Computed values

With PBE, we obtain for the (0001) face of Ga6Y2K (P6/mmm) an E_vac − EF of 1.55 eV.
With r2SCAN+rVV10, we obtain for the (1 1 1) face of L12 Rh3V an E_vac − EF of 5.16 eV.
With PBE, we obtain for the (11-21) face of Ga2Th (P6/mmm) an E_vac − EF of 3.69 eV.
With r²SCAN, we obtain for the (1 1 1) face of AuLa (Cmcm) an E_vac − EF of 2.92 eV.
Calculations on the (001) surface of CeBe2N2 (I4/mmm) with r²SCAN yield an E_vac − EF of 3.29 eV.
With r2SCAN+rVV10, we obtain for the (1 1 0) face of PtS-type PtO an E_vac − EF of 6.23 eV.
With PBE, we obtain for the (10-11) face of AlBaSi (P6_3/mmc) an E_vac − EF of 3.09 eV.
Calculations on the (1 1 0) face of L21 AlHfNi2 (no spin) with r²SCAN yield an E_vac − EF of 4.10 eV.
With r2SCAN+rVV10, we obtain for the (0 1 1) face of La5P4Se (Immm) an E_vac − EF of 3.13 eV.
With r2SCAN+rVV10, we obtain for the (0001) face of Hf2LiTe3 (P6_3/mmc) an E_vac − EF of 2.68 eV.
Calculations on the (0001) face of W6Sr2P9 (P-62m) with PBE yield an E_vac − EF of 1.83 eV.
Calculations on the (1 0 -1) face of ReP2 (C2/m) with r²SCAN yield an E_vac − EF of 5.25 eV.